## diamond cubic Si (Fd-3m), interstitial Ru, charge 0, spin 1, about Td symmetry, nucleus: Si with 4 Si at 2.33 to 2.39 Å and 1 Ru at 2.44 Å, 2.44 Å from the atom with the most spin, mean of 4 alike
DD-PBE0 on HSE06 geometries results
remark: the isotropic part lacks core polarization
²⁹Si isotropic hyperfine coupling constant: -6.09 MHz
b(²⁹Si) (A∥ = a + 2b): 4.18 MHz

## 4H-SiC (P63mc), O on C's site next to O on C's site, 4H polytype, charge -1, spin 1/2, on the hexagonal site of C and the hexagonal site of C, about C1 symmetry, nucleus: Si with 3 C at 1.94 to 1.98 Å and 1 Si at 2.35 Å, 2.9 Å from the atom with the most spin
r2SCAN on HSE06 geometries results
remark: the isotropic part lacks core polarization
²⁹Si isotropic hyperfine coupling constant: -6.31 MHz
b(²⁹Si) (A∥ = a + 2b): -8.60 MHz